DFT results

r²SCAN+rVV10 gives the reaction Si-O + NH3 → Si-NH2 + H-O of one molecule with one Si-O bond in amorphous organosilicate dielectric (SiCOH) containing one -CH3 group per silicon atom (simulated as Si22C22O33H66) (one site picked for a low-lying TS, d(Si–O) = 1.63 Å, ∠Si–O–Si = 140°, attacked Si bound to 3 O + 1 C, leaving O to 2 Si) (remark: barely checked against measurements; the glass is a bond-switching model; other bonds change too; probably about 0.2 eV too low, to judge by coupled cluster on molecules) an activation barrier (from the molecule's lowest state beside the bond) of 0.92 eV.

PBE0-D3(BJ) gives the gas-phase reaction Si(NMe2)3(NEt2) → Si(NMe2)3 + NEt2 (remark: not checked against measurements) a bond dissociation enthalpy at 298 K of 385.6 kJ/mol and a reaction entropy at 298 K and 1 bar of 228 J/(mol K).

CCSD(T)//ωB97X-D3(BJ) gives the gas-phase dissociative ionization e⁻ + SiCl3(NSi2H6) → SiCl3 + NSi2H6⁺ (rearranged) + 2 e⁻ (remark: not checked against measurements) a thermochemical threshold energy at 0 K of 10.82 eV.

r²SCAN+rVV10 gives the etch reaction MgCl2(s) + Hhfac(g) → MgCl(hfac)(g) + HCl(g) of periodic bulk crystal of MgCl2 [R-3m] an overall reaction energy per atom removed of 2.00 eV.

RPBE//rev-vdW-DF2 gives the net reaction RuO4(gas) + 8 N2H4(gas) → Ru(solid) + 12 H2(gas) + 8 N2(gas) + 4 H2O(gas) (remark: this method missed its lab check, putting depositions too far uphill) an electronic reaction energy of -9.21 eV, a reaction free energy with each gas at 1 bar (200 °C) of -21.59 eV, a reaction free energy with each gas at 1 bar (300 °C) of -23.52 eV and a reaction free energy with each gas at 1 bar (400 °C) of -25.49 eV.

harmonic transition-state theory on r²SCAN+rVV10//rev-vdW-DF2 predicts that the reaction Ni(acac)2* → Ni(CH3C(O)CHC(CH2)O)(acac)* + H* on Ni/Si-terminated NiSi(111) precovered with 2.6 Si per nm² (1.54 nm² cell, acac: acetylacetonate) (remark: the same calculation in rev-vdW-DF2 missed its lab check on clean surfaces' barriers; may be too fast, as any rise to the separated fragments isn't counted) has a log10 of the forward rate constant in s⁻¹ (200 °C) of -2.8, a log10 of the forward rate constant in s⁻¹ (300 °C) of -0.1, a log10 of the forward rate constant in s⁻¹ (400 °C) of 1.7 and a log10 of the reaction probability per collision from the gas (300 °C) of 0.0.

RPBE//rev-vdW-DF2 gives MoO(NH)(OH) adsorbed on Mo/N-terminated β-Mo2N(001) (remark: the same calculation in rev-vdW-DF2 missed its lab check) a formation energy (against Mo(s), NH3(g), H2O(g) and H2(g)) of -1.16 eV.

r²SCAN predicts that a Ga atom (bonded to 4 O; 3.95 Å from the defect) at an O vacancy holding two H (charge 0; as two H on metals; the missing O was bonded to 1 Ga and 2 Zn; nearest metals Zn at 1.5 Å, Zn at 2.7 Å, Zn at 2.8 Å, Zn at 3.5 Å and Ga at 3.5 Å) in amorphous-phase InGaZnO4 (remark: not checked against measurements; a learned potential made the glass; the structure isn't a minimum in HSE06; includes a lasting rearrangement of the glass; with the core hole its sign may differ) has an initial-state Ga 1s binding-energy shift (relative to its element's mean in the defect-free film) of -0.31 eV and an initial-state Ga 1s binding-energy shift (relative to the same atom without the defect) of -0.28 eV.

transition-state theory on rev-vdW-DF2//r²SCAN+rVV10 predicts that the reaction MoOF4 → MoOF3* + F* at a full inhibitor layer of (dimethylamino)trimethylsilane (bound by SiMe3(NMe2) → SiC5H14N* + ½ H2; 2.0 per nm²), less one molecule per cell, on clean (110) facet of Mo (lateral cell area 1.54 nm², under 10 Pa of gas) (remark: not checked against measurements; an upper limit; its electronic state is in doubt; with estimated vibrations) has a log10 of the net rate per site in s⁻¹, ignoring competing reactions (250 °C) of 4.2, a log10 of the net rate per site in s⁻¹, ignoring competing reactions (400 °C) of 4.2 and a log10 of the net rate per site in s⁻¹, ignoring competing reactions (550 °C) of 4.1.

rev-vdW-DF2 gives the reaction Ti(NH2)I* + H* → Ti(NH2)* + HI* on the N/Ti-terminated TiN(100) surface (remark: this method missed its lab check; no saddle, and the path may rise further; the top lies below the separated reactants or products) an energy of the proposed path's top above the separately adsorbed reactants of 2.29 eV.

LDA on r²SCAN+rVV10 geometries gives ferroelectric orthorhombic (Pca2_1) HfO2(111) sandwiched between short-circuited Cu(111) electrodes (single-domain film of 6 cation layers, sharp interfaces, fcc Cu electrodes strained to the film lattice, P relative to cubic fluorite) (remark: not checked against measurements; the electrode is strained by up to 6.2%; an electrode reconstructed) an out-of-plane electric field in the film (negative if it opposes the polarization) of -1.1 MV/cm.

PBEsol predicts that the (-131) twin boundary in monoclinic HfO2 (remark: not checked against measurements) has a grain boundary energy of 1.297 J/m².

r²SCAN gives an In atom (neighbours O at 2.09, 2.10, 2.16, 2.17 and 2.17 Å; nearest metal In at 3.22 Å; 2.23 Å from the defect) at an O vacancy (charge +1; the missing O was bonded to 2 In and 1 Ga; nearest metals Ga at 1.9 Å, In at 2.2 Å, In at 2.6 Å, In at 3.5 Å and In at 3.7 Å) in In-Ga-Zn oxide (amorphous, 3:1:1 metal atomic ratio) (remark: not checked against measurements; a learned potential made the glass; it may ionize in a larger cell; this method's Ga and In couplings were 30 to 70% too small in two measured radicals; the isotropic part lacks core polarization; this form is never the stable one in HSE06) an isotropic ¹¹⁵In hyperfine coupling of 213 MHz, a principal ¹¹⁵In hyperfine value (smallest in size) of 204 MHz, a principal ¹¹⁵In hyperfine value (middle in size) of 206 MHz and a principal ¹¹⁵In hyperfine value (largest in size) of 228 MHz.

PBEsol ΔSCF on r²SCAN+rVV10 geometries gives a surface Ru atom (bonded to H, 6 Al and 4 Ru, and to C and Zn of the adsorbate; 0.2 Å above the adsorbate-free surface's top heavy atom; one of 2 alike) beside intact adsorbed ZnEt2 on bare (110) face of RuAl (surface coverage 1.00 nm⁻²) (remark: its lab check passed, but had no case like this; its calibration, in a metal, may not carry over; at best metastable, as a reacted form is lower) a core-level Ru 3d5/2 binding energy (from the Fermi level, calibrated to one measured line) of 278.97 eV.

r²SCAN+rVV10 predicts that substitutional defect La_W in an unsupported 2H-WSe2 sheet one monolayer thick (remark: not checked against measurements) has a formation energy when neutral (from double-hcp La and bcc W) of 0.92 eV.

r²SCAN gives HfO2 + 6.25 at.% Si (cation basis), orthorhombic Pbca, antipolar (lattice-matched to the polar phase's (111) plane under -3% biaxial strain, own minimum-energy orientation, cation disorder from a single Hf30Si2O64 SQS) (remark: not checked against measurements) a computed band gap (counting any defect levels) of 4.5 eV.

RPBE ΔSCF on r²SCAN+rVV10 geometries predicts that a Mo atom (in F5Mo; bonded to 5 F, and to Al of the surface) of the adsorbed product of the step MoF6 → MoF5* + F* on uncovered (111) face of aluminum (surface coverage 0.91 nm⁻²) (remark: its lab check passed, but had no case like this; its calibration, in a metal, may not carry over; the product may have lower forms; about the mean of a spin-split line; less sure for a transition metal in a compound) has a core-level Mo 3d5/2 binding energy (from the Fermi level, calibrated to one measured line) of 228.89 eV.

r²SCAN gives an In atom (bonded to 4 O and 1 H; to 5 O without the defect; 2.22 Å from the defect) at an O vacancy holding two H (charge 0; as two H on metals; the missing O was bonded to 4 In; nearest metals In at 2.1 Å, In at 2.2 Å, In at 2.2 Å, In at 2.3 Å and Zn at 3.5 Å) in indium zinc oxide (amorphous, 1 In per 1 Zn) (remark: such values missed their lab check, which had only other elements; a learned potential made the glass) a quadrupole coupling C_Q of ¹¹⁵In of -167 MHz and a field-gradient asymmetry η of 0.59.

HSE06 gives oxygen vacancy near the a-Al2O3/a-SiO2 interface (z = 0.6 Å into a-Al2O3 (z = 0 at interface 1), bonding neighbors: 1 Al, 1 Si) (remark: one site in one model; a metastable level; a lower structure may be missing; this method missed its lab check) a transition level above valence band of amorphous Al2O3 (+2/+1) of 3.28 eV, a transition level below conduction band of amorphous Al2O3 (+2/+1) of 2.16 eV, a transition level above valence band of amorphous SiO2 (+2/+1) of 3.80 eV and a transition level below conduction band of amorphous SiO2 (+2/+1) of 3.67 eV.

DD-PBE0 on HSE06 geometries gives interstitial Ta in diamond cubic Si [Fd-3m] (charge +1, spin 1, about C3v symmetry, nucleus: Si with 4 Si at 2.33 to 2.44 Å and 1 Ta at 2.49 Å, 2.49 Å from the atom with the most spin, mean of 3 alike) (remark: the ground state is unsure; sensitive to the k-mesh) a net spin on the atom (in its Voronoi cell) of 0.056 electrons.

PBEsol predicts that charge-compensated La/Ga co-doped polar orthorhombic Hf0.5Zr0.5O2 (Pca2_1) with La on 3.12% and Ga on 3.12% of cation sites and vacancies on 1.56% of O sites (cell relaxed to zero stress, single Hf15Zr15LaGaO63 SQS, all units switched together via the tetragonal structure) (remark: not checked against measurements; the tetragonal structure is distorted) has a switching barrier of 44.2 meV per formula unit, an energy of the reversed state relative to the start, with the dopants left in place of 21.8 meV per formula unit and a spontaneous polarization (half the charge switched along c) of 48.3 μC/cm².

r²SCAN predicts that Co segregated at the Σ5 (310)[001] symmetric tilt grain boundary in fcc Cu (most energetically favourable site, 1 impurity atom per 0.81 nm²) has a shortest Co-Cu distance from the solute of 2.58 Å, a Bader charge of the Co solute of 0.33 e, a Hirshfeld magnetic moment of the Co solute of 1.98 μB and a Voronoi volume of the Co solute of 14.2 Å³.

RPBE//r²SCAN+rVV10 gives the reaction Cl* + H* → HCl(g) (recombinative desorption) at neighbouring atoms of two dimers in one row (Si-Cl and Si-H) on otherwise H-covered Si(001)-2×1, with one Sb atom just under the site (2.36 nm² cell) (remark: r2SCAN+rVV10 missed its lab check on barriers) an activation barrier of 1.88 eV and a reverse barrier (from the adsorbed products) of 0.04 eV.

r²SCAN+rVV10 gives the clean GaN(10-10) surface with an adsorbed Al_6 cluster (lowest-energy geometry found, no chemical reaction with the support) (remark: this method missed its lab check; a larger cell may hold a lower, longer shape; the flat form isn't level) a binding energy per atom against isolated adatoms (positive if bound) of 0.66 eV, an energy to detach one atom as an isolated adatom of 0.73 eV, an energy per atom relative to the bulk metal of -0.01 eV, a binding energy per atom against free atoms (positive if bound) of 3.75 eV, an energy to split into adsorbed clusters of 4 and 2 atoms of 0.98 eV and an energy to split into adsorbed clusters of 3 and 3 atoms of 1.42 eV.

r²SCAN predicts that a free-standing (100) slab, 0.56 nm thick, of PtSi [Pnma, orthorhombic] (8-atomic-layer slab, Si-terminated on both sides, unrelaxed spacing of 0.96 Å to the subsurface Pt layer) has a density of states at the Fermi level of 0.610 states/(eV atom).

PBEsol on rescaled r²SCAN geometries predicts that H bound to the Al vacancy in Ti2AlN [P63/mmc, hexagonal] (H coordination: 3 Ti, incl. E_f(V_Al) vs. elemental Al, H source: H2 gas) (remark: not checked against measurements) has a solution energy (without zero-point energy) of 1.98 eV and a solution energy (with zero-point energy from r2SCAN) of 2.06 eV.

r²SCAN+rVV10 + transition-state theory with a kT/h prefactor gives a Si dangling bond (backed by three C) near the interface of SiO2 on the polar faces of 4H-SiC (0.8 Å into the 4H-SiC from interface 1, the Si face, (0001), of 4H-SiC against SiO2, total charge 0, reaction: Si• + H2O → Si-OH + H) (remark: one path at one site in one model; the released atom ends up bonded, not free; not checked against measurements) a log10 of the zero-point-corrected forward rate per second (at 125 °C) of -1.5, a log10 of the zero-point-corrected forward rate per second (at 400 °C) of 4.6, a log10 of the zero-point-corrected reverse rate per second (at 125 °C) of -20.6 and a log10 of the zero-point-corrected reverse rate per second (at 400 °C) of -6.7.

r²SCAN+rVV10//rev-vdW-DF2 predicts that the reaction chain-C6* → CCCC* + C2* on Rh(111) (chain-C6: a chain of bare carbon atoms) (remark: the same calculation in rev-vdW-DF2 missed its lab check; the slab's lower magnetic state isn't used) has an activation barrier from the adsorbed reactant of 1.66 eV.

HISS predicts that an O vacancy with added NH near the interface of amorphous HfO2 on amorphous In2O3 (2.4 Å into the amorphous In2O3 from interface 1) (remark: one site in one model; a metastable level in HSE06; the glass itself may hold the carrier; the passivant doesn't stay bonded at the defect; the same calculation in HSE06 missed its lab check) has a transition level above valence band of amorphous In2O3 (+1/0) of 2.31 eV.

DD-RSH-CAM gives a bismuth-for-indium substitution (BiIn) in ordered In0.125Al0.875N [Cm, monoclinic] (ordered alloy) (remark: spin-orbit coupling matters here, and is left out) a transition level above valence band (+2/+1) of 2.59 eV, a transition level below conduction band (+2/+1) of 2.63 eV, a transition level above valence band (+1/0) of 3.31 eV and a transition level below conduction band (+1/0) of 1.91 eV.

r²SCAN+rVV10 gives a CuInP2S6-type monolayer of CuInP2S6 (at -4% biaxial strain, relaxed from a polar start, dipole pointing up) (remark: not checked against measurements) a shortest In-S distance (In with 6 neighbors) of 2.54 Å, a longest In-S distance (In with 6 neighbors) of 2.68 Å and a Cu-S distance (Cu with 3 neighbors) of 2.17 Å.

r²SCAN predicts that an In atom (bonded to 5 O; 2.81 Å from the defect) at an O vacancy holding one H (charge +1; as H on metal; the missing O was bonded to 2 In, 1 Ga and 1 Zn; nearest metals Ga at 2.0 Å, Zn at 2.2 Å, In at 2.4 Å, In at 2.6 Å and In at 2.8 Å) in In-Ga-Zn oxide (amorphous, 4:1:1 metal atomic ratio) (remark: not checked against measurements; a learned potential made the glass; without the cell's charged background, about 0.2 eV higher per unit of positive charge; with the core hole its sign may differ) has an initial-state In 1s binding-energy shift (relative to its element's mean in the defect-free film) of 0.31 eV and an initial-state In 1s binding-energy shift (relative to the same atom without the defect) of 0.12 eV.